- gaseous TiH3(SH)⁻, doublet, anion of: trihydrido(sulfanyl)titanium: ωB97X-D3(BJ) Hirshfeld partial charge on titanium 0.09 e, partial charge (Hirshfeld) per terminal H on the central Ti -0.25 e, q_Hirshfeld(SH) -0.35 e, integrated spin density on the Ti atom (Hirshfeld partitioning) 0.96, unpaired spin population on each terminal H of the central Ti from Hirshfeld analysis 0, Hirshfeld spin population on the sulfanyl ligand 0.03